Calculated properties

DFT-r2SCAN run on intermetallic TiW6Re3 (P4/nmm, No. 129) finished: density = 18.32 g/cm³, energy above competing phases = 15 meV/atom, cohesive energy = 7.66 eV/atom, states at Fermi level = 0.36 per eV per atom
DFT-r2SCAN run on LaPt2B (P6222) finished: density = 12.59 g/cm³, energy above competing phases = -17 meV/atom, states at Fermi level = 0.26 per eV per atom
DFT-r2SCAN run on MoO2Cl2 (R32, No. 155) finished: density = 2.62 g/cm³, energy above competing phases = 12 meV/atom, cohesive energy = 4.40 eV/atom; vs lab value: MoO2Cl2 (phase not stated): density = 3.31 g/cm³ (290 K)
HSE06+D3 run on Hf2CS2 (R-3m) finished: density = 8.62 g/cm³, energy above competing phases = 144 meV/atom
r2SCAN+U run on bismuth titanium oxide (Bi2Ti2O7) (P212121, No. 19) finished: density = 7.28 g/cm³, energy above competing phases = 13 meV/atom
DFT-PBEsol run on hafnium tantalum vanadium silicide (HfTa3V6Si2) (P3m1, No. 156) finished: density = 10.31 g/cm³, energy above competing phases = 69 meV/atom, states at Fermi level = 1.05 per eV per atom
DFT-r2SCAN run on cesium bismuth antimonide (Cs4BiSb3) (P21, No. 4) finished: density = 4.66 g/cm³
r2SCAN+U run on titanium tungsten oxide (TiW18O38) (P3, No. 143) finished: density = 10.54 g/cm³